First-principles data

amorphous In-Ga-Zn oxide (In:Ga:Zn = 10:1:1), In atom (bonded to 6 O; 2.68 Å from the defect) at interstitial H (charge +1; as a hydroxyl; nearest metals Zn at 2.4 Å, In at 2.6 Å, Ga at 2.6 Å, In at 2.7 Å and In at 2.8 Å) / HSE06 on r²SCAN geometries (remark: such values missed their lab check, which had only other elements; a learned potential made the glass) / indium-115 quadrupolar coupling C_Q 167 MHz